DFT results

A neutral Zn-on-Ga antisite (5-fold site) in Sr2Zn4Ga3Ge (C222) (30 atoms/cell) was studied in mBEEF, where its mean density of states in a window of roughly ±0.4 eV centred on E_F equals 0.365 states/eV per atom.
A (001)-oriented surface of In2HfO5 (Cmcm) (5.4-Å-thick slab) was studied in r2SCAN meta-GGA, where its CBM depth below vacuum equals 3.8 eV.